Calculated properties

- CaYAuSn (F-43m), 197Au Mössbauer resonance: DFT (r2SCAN) QS(Au) 0.00 mm/s
- Li2AuGe (F-43m), 197Au Mössbauer resonance: DFT (r2SCAN) QS(Au) 0.00 mm/s
- MgPdAuGa (F-43m), 197Au Mössbauer resonance: DFT (r2SCAN) QS(Au) 0.00 mm/s
- LaCu4Au (F-43m), 197Au Mössbauer spectrum: DFT (r2SCAN) QS(Au) 0.00 mm/s
- CaAu2Sn (Fm-3m), 197Au Mössbauer resonance: DFT (r2SCAN) QS(Au) 0.00 mm/s
- SrAg4Au (F-43m), 197Au Mössbauer spectrum: DFT (r2SCAN) QS(Au) 0.00 mm/s
- Zr6AgAu (Pm-3), 197Au Mössbauer resonance: DFT (r2SCAN) QS(Au) 0.00 mm/s
- ScMgAuAl (F-43m), 197Au Mössbauer resonance: DFT (r2SCAN) QS(Au) 0.00 mm/s